ωB97X-D3(BJ) gives gaseous SnMe2Cl2 (name: dichlorodimethyltin) a Hirshfeld charge on Sn of 0.56 e, a Hirshfeld charge per methyl ligand of -0.06 e and a Hirshfeld charge q(Cl) per atom of -0.22 e.
rev-vdW-DF2 predicts that Ir(cyclo[C(CHCH3)CHCHCHCH]) adsorbed on Ir(111) precovered with 5.8 O per nm² (surface cell area 1.03 nm²) has a q<sub>Bader</sub>(ads) of 0.53 e, a change in surface work function after adsorption of -1.75 eV and a wavenumber of the stiffest harmonic adsorbate mode of 3157 cm^-1.